We ran PET-OMAD-S (machine-learned potential) on Ba₂YS₃ (101̄0) (P3̄m1) (slab thickness = 14.4 Å) and found that its γ_surf is 0.68 J/m².
When SnPtS₂Se₂ (C2) is calculated with GGA-PBEsol, the formation energy is -0.18 eV per atom.
When the (10-10) surface of Hf2AlC MAX phase (P63/mmc) (8.4 Å film) is calculated with r2SCAN+D3(BJ), the electron work function is 3.92 eV.
When V₉Cu (010) (Cmmm) (slab thickness = 5.9 Å) is calculated with GGA-PBEsol, the electron work function is 4.76 eV.
When MgCd₂Hg₂Te₅ (010) (Imm2) (slab thickness = 9.2 Å) is calculated with HSE, the average nearest-neighbor distance is 2.776 Å, the slab thickness between the outermost nuclei is 7.469 Å and the shortest interatomic distance is 2.739 Å.
We ran HSE on Ca4AlGa3As4O4 (Cm) and found that its calculated density is 4.169 g/cm^3, its average nearest-neighbor distance is 2.112 Å, its cell length a is 23.96 Å, its cell length b is 3.900 Å, its cell length c is 6.754 Å and its angle between the a and c axes of the conventional cell is 106.4 deg.
When a (100) film of BaMnFeP2 (about 8 Å thick, with Co for the outermost Mn) is calculated with GGA-PBEsol, the net spin moment is 0.33 Bohr magnetons per atom.
When substitutional vanadium on the titanium site in tetragonal PTO (dopant: V, 25%) is calculated with LDA+U, the calculated largest energy gap near the Fermi level is 2.069 eV and the calculated energy gap between occupied and unoccupied states is 2.069 eV.
When substitutional tin on the phosphorus site (Sn_P) in Be₂PN₃ (Cmc2₁) (substituted fraction x = 1/6) is calculated with r²SCAN, the cell length a is 8.525 Å, the cell length b is 4.937 Å, the cell length c is 4.652 Å, the ⟨d_NN⟩ (dopant site, 4-fold coordination) is 1.980 Å and the volumetric strain based on volume per atom is 4.445 %.
We ran GGA-PBEsol on substitutional iridium on the silver site (Ir_Ag) in chalcopyrite AGSe (substituted fraction x = 1/8) (remark: doubtful: the moment doesn't fit the electron count, so bands are partly filled on this k-mesh) and found that its total magnetic moment per cell is 1.111 μ_B and its largest atomic spin magnetic moment is 0.496 μ_B.
When a 2D form of PdNb₂S₄Se₂ (C2/m) (layer count 1) is calculated with vdW-DF3-opt2, the calculated energy band gap is 0.00 eV.
When SnSiO₄ (C222₁) is calculated with GGA-PBEsol, the polycrystalline shear modulus in the Voigt-Reuss-Hill approximation is 15.79 GPa, the polycrystalline Young's modulus (Hill) is 30.52 GPa, the Poisson's ratio (Voigt–Reuss–Hill average) is -0.034, the polycrystalline longitudinal elastic wave velocity v_l is 2.918 km/s, the polycrystalline transverse sound velocity is 2.097 km/s and the Debye characteristic temperature from elastic data is 266.6 K.
When Mg5MnPt6 (Immm) is calculated with HSE, the calculated energy band gap is 0.00 eV.
We ran r²SCAN on a neutral carbon-site vacancy (V_C) (site 3 of 6) in TiTaNbC₃ (P3m1) (48-atom cell, chemical potentials of the pure elements) and found that its defect formation enthalpy ΔH_f is 1.12 eV.
When substitutional phosphorus on the arsenic site (P_As) in CuGeAsS (R3m) (dopant: P, 6.25%) is calculated with LDA, the DOS within ~0.4 eV of E_F is 0.112 states/eV per atom.
We ran r²SCAN on CoNi₇ (Fm3̄m) and found that its cell length a is 6.969 Å.
We ran sX-LDA on CsHSe (112̄0) (R3m) (slab thickness = 14.0 Å) and found that its calculated E_g (direct) is 3.155 eV.
We ran MEAM (force field) on Ti₂Pt₃ (001) (Cmcm) (slab thickness = 6.9 Å) (remark: doubtful: the cell's symmetry or starting geometry may have kept it from a lower structure) and found that its γ_surf is 2.50 J/m².
We ran r²SCAN on Nb₃W₄Mo₄ (C2/m) and found that its cell volume per atom is 16.3 Å^3/atom.
We ran HSE on Rb₂CdF₂Cl₂ (100) (I4/mmm) (slab thickness = 6.9 Å) and found that its conduction band minimum below the vacuum level is 1.91 eV.
We ran PET-OMat-S (machine-learned potential) on MnAu₆CdAg (Cm) and found that its polycrystalline transverse sound velocity is 1.303 km/s and its Debye characteristic temperature from elastic data is 167.9 K.
We ran r²SCAN on WRh₈ (I4/mmm) and found that its cell volume per atom is 13.9 Å^3/atom.
We ran GAM on Sc₅Rh₆Ga (001) (Immm) (slab thickness = 6.7 Å) and found that its electron work function is 3.92 eV.
When the (100) surface of Ga6PAs5 (C2) (11.9 Å film) is calculated with r²SCAN, the ionization potential (IP) is 5.22 eV.